{"compound": "barium yttrium copper oxide Ba8Y4Cu12O25", "space_group": "Cmmm", "method": "r2SCAN", "mean atomic volume [Å³/atom]": 14}
{"compound": "zinc beryllium selenide ZnBe3Se4", "space_group": "Cm", "system": "ISPIN = 1", "method": "r2SCANh", "mean atomic volume [Å³/atom]": 18}
{"compound": "AcWN3", "space_group": "R3c", "method": "r2SCAN", "mean atomic volume [Å³/atom]": 14}
{"compound": "Pd6Au3In", "space_group": "R-3m", "method": "r2SCAN", "mean atomic volume [Å³/atom]": 16}
{"compound": "intermetallic Pd6AuAl", "space_group": "Cmcm", "method": "r2SCAN", "mean atomic volume [Å³/atom]": 15}
{"compound": "TlV4Se6S2", "space_group": "Cm", "method": "r2SCAN", "mean atomic volume [Å³/atom]": 25}
{"compound": "FeRuSi2", "space_group": "P21", "method": "r2SCAN", "mean atomic volume [Å³/atom]": 12}
{"compound": "zinc aluminum arsenide Zn3Al2As4", "space_group": "P-42m", "method": "r2SCAN+rVV10", "mean atomic volume [Å³/atom]": 21}
{"compound": "BeAl4B2O10", "space_group": "Pc", "system": "ISPIN = 1", "method": "r2SCAN", "mean atomic volume [Å³/atom]": 8}
{"compound": "nickel aluminum antimonide NiAl32Sb32", "space_group": "P-43m", "method": "r2SCAN", "mean atomic volume [Å³/atom]": 29}
{"compound": "Cu16ZnGa15Se16S15I", "space_group": "P1", "method": "r2SCANh", "mean atomic volume [Å³/atom]": 20}
{"compound": "samarium thorium germanide SmThGe2", "space_group": "Amm2", "method": "r2SCAN", "mean atomic volume [Å³/atom]": 25}